Computed values

Cu(111) with adsorbed CNH2 | rev-vdW-DF2 | shortest C-Cu distance (adsorbate C, surface Cu): 1.91 Å | intra-adsorbate C–N bond length: 1.33 Å | intra-adsorbate N–H bond length: 1.02 Å